First-principles data

Q: What does r2SCAN+rVV10 give for the B12U (100) surface (space group Fm-3m, No. 225)?
A: The γ_surf is 3.34 J/m^2.

Task: estimate the r²SCAN result for Mo3Si3W2 (space group Ibam, No. 72).
Answer: mean atomic volume 14.2 Å3/atom